{"compound": "BaTeF6", "space_group": "C2/m", "method": "PBEsol", "ΔHf [eV per atom]": -2.7}
{"compound": "cubic CuCoRhNb", "space_group": "No. 216", "method": "r²SCAN-L", "ΔHf [eV per atom]": -0.2}
{"compound": "rhombohedral In₂AgNi₂Co₃", "space_group": "No. 160", "method": "r2SCAN", "ΔHf [eV per atom]": 0.2}
{"compound": "tetragonal Sn₂TiLiO₆", "space_group": "No. 87", "method": "MS2", "remark": "doubtful: it includes the strain energy of another functional's geometry", "ΔHf [eV per atom]": -1.9}
{"compound": "monoclinic Ti₂HfSi₃", "space_group": "No. 5", "method": "PBEsol", "ΔHf [eV per atom]": -0.8}
{"compound": "tetragonal Ba₅As₂OTe", "space_group": "No. 123", "method": "LAK", "ΔHf [eV per atom]": -1.7}
{"compound": "trigonal In₂Ag₃", "space_group": "No. 164", "method": "PET-OMat-S (machine-learned potential)", "ΔHf [eV per atom]": 0.0}
{"compound": "Cd7Se6Te", "space_group": "R3m", "method": "vdW-DF", "remark": "doubtful: it includes the strain energy of another functional's geometry", "ΔHf [eV per atom]": -0.6}
{"compound": "rhombohedral Pb₂SrSb₂", "space_group": "No. 166", "method": "LDA", "ΔHf [eV per atom]": -0.5}
{"compound": "orthorhombic Zn₂PN₃", "space_group": "No. 36", "method": "LDA", "remark": "doubtful: it includes the strain energy of another functional's geometry", "ΔHf [eV per atom]": -0.7}
{"compound": "orthorhombic NiSc₂C₄", "space_group": "No. 72", "method": "BEEF-vdW", "remark": "doubtful: it includes the strain energy of another functional's geometry", "ΔHf [eV per atom]": -0.3}
{"compound": "tetragonal Al₄CoMn₃", "space_group": "No. 123", "method": "PBEsol", "ΔHf [eV per atom]": -0.3}